First-principles data

Compound	Symmetry	Case	Method	Remark	Result	expt.
BaSnTi$_{2}$O$_{6}$	Amm2	-	WC	-	formation energy per atom -2.89 eV per atom	-
WZrS$_{4}$	P$\bar{6}$m2	-	r²SCAN+rVV10	doubtful	DOS within ~0.2 eV of E$_{F}$ 0.169 states/eV per atom	-
ordered W$_{0.5}$Mo$_{0.5}$O$_{3}$	Pmm2	-	DFT (PBE)	-	lattice constant a 3.791 Å; lattice parameter b 7.535 Å; cell parameter along the c axis 4.040 Å; D$_{calc}$ 5.407 g/cm³; average nearest-neighbor distance 1.824 Å	-
Nb$_{2}$O$_{5}$	Pbam	biaxially strained by +1.5% in the (010) plane, cell otherwise fixed	HSE06@PBE	-	calculated smallest valence-to-conduction band gap at the same k-point 4.334 eV	unstrained Nb2O5 (orthorhombic, Pbam): band gap = 3.5 eV
AlBNP	P$\bar{6}$m2	at the lattice parameters of GaBNP	DFT (LDA)	-	reciprocal of the direction-averaged inverse hole effective mass 0.209 m_e	-
In2PSb	R3m	-	PET-OMAD-S (machine-learned potential)	-	average volume per atom 29.8 Å3/atom	-
CoCu	P$\bar{6}$m2	-	DFT (PBE)	-	magnetic moment per atom 0.81 μ_B/atom	-
YSc$_{2}$InN$_{4}$	Pmm2	-1% isotropic strain within the (001) plane	DFT (PBEsol)	-	calculated smallest valence-to-conduction band gap at the same k-point 0.601 eV	-
Pd$_{3}$In$_{2}$	R$\bar{3}$m	-	DFT (LDA)	-	DOS within ~0.2 eV of E$_{F}$ 0.417 states/eV per atom	-
ordered Ge$_{0.5}$Si$_{0.5}$O$_{2}$	Cmmm	-	DFT (PBE)	without LO-TO splitting	top zone-centre optical mode 840 cm⁻¹	-
MgZnSi$_{2}$O$_{6}$	Cm	+1.5% isotropic strain within the (100) plane	PBE0@PBE	-	calculated smallest valence-to-conduction band gap at the same k-point 6.314 eV	-
SnGeSiN4	Pm	-0.5% uniaxial strain along [100]	DFT (PBEsol)	doubtful	reciprocal of the direction-averaged inverse hole effective mass 3.326 m_e	-